DFT results

surface-hydroxylated m-HfO<sub>2</sub>(-111) (2.3 OH_t and 2.3 OH_br per nm²), surface Hf atom (bonded to 6 O, and to O of the adsorbate; 1.5 Å below the adsorbate-free surface's top heavy atom) beside the adsorbed product of the step O-AlMe(OiPr)* + H2O → O-Al(OH)(OiPr)* + CH4 (earlier: AlMe2(OiPr) monomer binds at O-H and loses Me as CH4), coverage = 0.76/nm2 | HSE06 ΔSCF on r2SCAN+rVV10 geometries (remark: its lab check passed, but had no case like this; the product may have lower forms; less sure for a transition metal in a compound) | Hf 4f7/2 BE shift from the substrate signal: 0.26 eV
α-cristobalite SiO<sub>2</sub>(101) slab with single (Q3) silanols at a coverage of 4.9 nm⁻², Hf atom (in C6H17HfN2S; bonded to 2 N and S, and to 2 O of the surface) of the adsorbed product of the step O-Hf(NEtMe)3* + H2S → O-Hf(NEtMe)2(SH)* + HNEtMe (earlier: Hf(NEtMe)4 binds at O-H and loses NEtMe as HNEtMe), coverage = 0.61/nm2 | PBEsol ΔSCF on r2SCAN+rVV10 geometries (remark: not checked against measurements; the product may have lower forms; less sure for a transition metal in a compound) | Hf 4f7/2 binding energy shift relative to Hf bonded to 4 N in gas-phase Hf(NEtMe)4: 0.87 eV
β-Si<sub>3</sub>N<sub>4</sub> (0001) facet functionalized with NH<sub>2</sub> at 6.0/nm² and NH at 6.0/nm², Hf atom (in a molecule with no bond to the surface; bonded to 2 Cl and 10 C) of intact adsorbed HfCp2Cl2, coverage = 0.67/nm2 | HSE06 ΔSCF on r2SCAN+rVV10 geometries (remark: not checked against measurements; less sure for a transition metal in a compound) | core-level Hf 4f7/2 binding-energy shift (relative to Hf bonded to 2 Cl and 10 C in gaseous HfCp2Cl2): -1.15 eV